Calculated properties

cubic Sc3TiO (Pm-3m) by SevenNet-l3i5 (machine-learned potential) (remark: not the ground state) => V/N 18 Å³ per atom
YPd5Al4 (P4/mmm), -0.75% uniaxial strain along [100] by HISS => V/N 15 Å³ per atom